Computed values

With hybrid DFT (HSE06), we obtain for In4Au4Sc2YLa (C2/m) a density of states within about 0.4 eV of the Fermi level of 0.426 states/eV per atom.
With hybrid DFT (HSE06), we obtain for InAl2P3 (P6322) a density of states within about 0.4 eV of the Fermi level of 0.242 states/eV per atom, a highest zone-centre vibration of the computed cell of 361.0 cm⁻¹ and an energy of mixing from AlP and InP in the P63/mmc structure of 86.98 meV/atom.